We ran HSE06 on Ge dangling bond back-bonded to two Ge and one O near the GeO₂/Ge(001) interface (0.9 Å into the Ge from interface 1, total charge 0, reaction: Ge-H + NH3 → Ge-NH2 + H2) (remark: one path at one site in one model; the bonds that change differ from those named; an end point may not be fully relaxed; may include a change elsewhere in the stack; more than one step, with one saddle converged; not checked against measurements) and found that its transition-state energy ETS referenced to the isolated neutral passivated dangling bond and NH₃(g) is 2.23 eV.